First-principles data

orthorhombic BiSr4SbO (Cmcm, No. 63) by r2SCAN+D4 (remark: doubtful: it includes the strain energy of another functional's geometry) -> mixing energy relative to Sr4Bi2O and Sr4Sb2O in the I4/mmm structure 0.578 meV atom⁻¹
orthorhombic BiSr8Sb3O2 (Amm2, No. 38) by PBEsol (remark: doubtful: a reported test of magnetic order or of stability may not show what is said of it) -> mixing energy relative to Sr4Bi2O and Sr4Sb2O in the I4/mmm structure -1.065 meV atom⁻¹